An As dopant on an Al site in 2H delafossite silver aluminate (1 of 8 replaced) was studied in DD-RSH-CAM+SOC, where its calculated maximum bandgap in the neighbourhood of the Fermi energy equals 1.523 eV and its calculated HOMO-LUMO gap equals 1.523 eV. Measurements on undoped AgAlO2 (β, cristobalite type) find a band gap of 2.95 eV.
Within r²SCAN, Zr4IrRhCo2 [Amm2, #38] is found to have an enthalpy of formation of -0.6 eV atom⁻¹.
Within r2SCAN+D3(BJ)-ATM, a S dopant on a N site (next to 3 Sc and 3 Ti) in Sc2Ti2N3 [P-1, #2] (1 of 15 replaced) (remark: doubtful: it includes the strain energy of another functional's geometry) is found to have a substitutional energy of 1.8 eV.
The (010) surface of Ca2AlBiO6 [P2_1/c, #14] (8.4 Å thin film) was studied in PBEsol, where its electron affinity equals 5.3 eV.
Within HSE06, the (100) surface of V9Ir [C2/m] (18.0 Å film) (remark: doubtful: it includes the strain energy of another functional's geometry) is found to have a surface energy σ of 3.5 J m⁻².
Ru substituting for In (site 3 of 4) in In4NP2As [P1] (1 in 16) was studied in r²SCAN, where its substitutional energy equals 2.2 eV.
Within BLYP, the (010) surface of Au5Zn2Al2 [C2/m, #12] (8.7 Å thin film) is found to have an electron work function of 4.1 eV.
The (10-10) surface of PdZn5 [P-62m, #189] (8.2 Å thin film) was studied in PBEsol, where its surface energy σ equals 1.1 J m⁻².